DFT results

When monoclinic mercury cadmium oxide (HgCdO$_{2}$) [C2/m] is calculated with HSE, the electronic part of the relative permittivity (ε$_{el}$) is 4.62, the refractive index is 2.15, the optical anisotropy Δn is 0.340, the reflectance in the transparent region below the gap is 0.133 and the electronic contribution to the polarizability is 8.46 Å³ per formula unit.
When monoclinic titanium tantalum oxide (Ti$_{5}$TaO$_{12}$) [C2/m] is calculated with HSE, the electronic part of the relative permittivity (ε$_{el}$) is 7.21, the refractive index is 2.69, the optical anisotropy Δn is 0.992, the reflectance in the transparent region below the gap is 0.209 and the electronic contribution to the polarizability is 31.1 Å³ per formula unit.